Off-center H on Al's site in Al3Ti in I4/mmm (the 4d Al site, D022 structure) was studied in RPBE + defect scattering theory (remark: not checked against measurements), where its residual resistivity in the dilute limit (averaged over directions) equals 16.8 μΩ cm per at.%.
Within r2SCAN+rVV10, the etch step (*O)3GeF + HF(g) + H2O(g) → (*O)2GeF2 + *OH + H2O(g) (HF breaking the Ge-O back bond, with H2O as the proton's relay; Ge in place of the reacting Si atom) on α-cristobalite SiO2(101) with 4.9 single silanols per nm² (1.63 nm² cell) (remark: the saddle covers only a later part of the step; charges from the smooth valence density) is found to have a Bader charge of the reacting Ge atom at the transition state of 2.63 e and a Bader charge of the reacting F atom at the transition state of -0.72 e.
the formation of Si(OH)(OSiH$_3$)(NHSiH$_3$)(OP(O)(OH)$_2$) and SiH$_3$(OH) from H$_3$PO$_4$ and Si(OH)(OSiH$_3$)$_2$(NHSiH$_3$) in water (pure water as a continuum only, non-dissociated solutes at 1 mol/L) was studied in r2SCAN-D4/SMD//B3LYP-D4 (remark: checked against only a few measurements), where its Gibbs energy of reaction at 25 °C equals 9.8 kJ/mol.
MgIr$_3$Si$_7$ in R$\bar{3}$c, No. 167 (at the r2SCAN equilibrium geometry) was studied in LAK, where its mean Fermi velocity equals 4.31 ×10⁵ m/s.
the gas-phase reaction Ru(CO)4(PEt3) → Ru(CO)3(PEt3) + CO was studied in a collision-limit estimate on r2SCAN-D4//PBE0-D3(BJ) (remark: not checked against measurements), where its log10 of an upper bound on the high-pressure rate constant in s⁻¹ (200 °C) equals 0.8, its log10 of an upper bound on the high-pressure rate constant in s⁻¹ (300 °C) equals 3.8 and its log10 of an upper bound on the high-pressure rate constant in s⁻¹ (400 °C) equals 5.9.
HI adsorption on OH- and H-covered Si(100)-2×1, one OH and one H per dimer, all OH on the same side of the row (coverage 0.85 per nm², reacted: split into I (on Si) and H (on Si), 1 I-H bond opened) was studied in RPBE-D3//r2SCAN+rVV10 (remark: not checked against measurements; other products may be lower), where its reactive adsorption energy from the gas (negative if exothermic) equals -0.43 eV.
An O atom (neighbours Zn at 1.86 Å (which has 3 O), Ga at 1.87 Å (4 O), Ga at 1.91 Å (4 O); 2.46 Å from the defect) at an O vacancy (charge 0; the missing O was bonded to 2 Ga and 2 Zn; nearest metals Ga at 1.4 Å, Zn at 1.6 Å, Zn at 2.3 Å, Ga at 2.4 Å and Zn at 3.5 Å) in InGaZnO$_4$ (amorphous) was studied in LAK ΔSCF on r2SCAN geometries (remark: not checked against measurements; a learned potential made the glass), where its core-level O 1s binding-energy shift (relative to its element's mean in the defect-free film) equals 0.95 eV.
Within RPBE//rev-vdW-DF2, the reaction NiCp(NO)(g) + 4 SiH2I2(g) → NiSi2(s) + CpH(g) + 2 SiI4(g) + 7/2 H2(g) + NO(g) (remark: this method missed its lab check, putting depositions too far uphill) is found to have an electronic reaction energy of 0.30 eV, a reaction free energy with each gas at 1 bar (200 °C) of -0.85 eV, a reaction free energy with each gas at 1 bar (300 °C) of -1.07 eV and a reaction free energy with each gas at 1 bar (400 °C) of -1.30 eV.
Within LDA, layered hexagonal phase of Al$_{0.67}$Sc$_{0.33}$N with an yttrium cation fraction of 4.17%, constrained to stay flat (relaxed lattice parameters and positions (zero stress), one Al$_{30}$Sc$_{16}$Y$_2$N$_{48}$ SQS, no configurational averaging) (remark: not checked against measurements) is found to have a lattice constant a of 3.433 Å and a lattice constant c of 4.279 Å.
Within r2SCAN-D4//ωB97X-D3(BJ), the process CO(OH)$_2$(g) + e⁻ → HOCO$_2$(g) + H⁺(g) + 2e⁻ (parent molecule: carbonic acid) is found to have a thermochemical threshold energy at 0 K of 17.88 eV.
Ta(CH3NCH2)(N(CH3)2)4 adsorbed on Al-terminated Al3Ta(110) was studied in rev-vdW-DF2, where its net Bader charge on the adsorbate equals -1.02 e, its work function change on adsorption (one adsorbate per 1.86 nm²) equals -0.73 eV and its highest harmonic wavenumber of the adsorbate equals 3054 cm-1.
Within RPBE//rev-vdW-DF2, the reaction Mo(PF3)6(g) + 18 H2(g) → Mo(s) + 6 PH3(g) + 18 HF(g) (remark: this method missed its lab check, putting depositions too far uphill) is found to have an electronic reaction energy of 7.93 eV, a reaction free energy with each gas at 1 bar (200 °C) of 3.55 eV, a reaction free energy with each gas at 1 bar (300 °C) of 2.41 eV and a reaction free energy with each gas at 1 bar (400 °C) of 1.31 eV.